Computed values

formula, symmetry, method, result
Na9H4F5, Pmmn, HSE06+D3, net magnetic moment μ 0.00 μ_B/atom
KIF₆ (potassium hexafluoroiodate), #166, vdW-DF3-opt2, mass density 3.59 g/cm^3; signed distance to the hull of all other phases (positive above) 7 meV/atom
ScSbO3, R-3, GW (G0W0@r2SCAN), calculated bandgap energy 4.92 eV
AsHO₄Zn₂, #1, GW (G0W0@r2SCAN), calculated bandgap energy 6.34 eV
LaP₂Ru₂, #139, DFT (r2SCAN), min. plasma freq. over all directions 3.91 eV; largest plasma energy ħω_p along any direction 5.18 eV; r.m.s. velocity on the Fermi surface 4.89 10⁵ m/s; ρλ product 13.7 10⁻¹⁶ Ω m²; ρλ figure of merit along the optimum axis 9.2 10⁻¹⁶ Ω m²; worst-axis ρλ product 18.2 10⁻¹⁶ Ω m²
Tl2BeF4, P3, hybrid DFT (HSE06), calculated direct band gap 5.40 eV
AgBi₂ClSe₃, #11, r2SCAN+rVV10, net magnetic moment μ 0.00 μ_B/atom
BaNiO₂, #63, r2SCAN+U+rVV10, mass density 6.13 g/cm^3; signed distance to the hull of all other phases (positive above) 32 meV/atom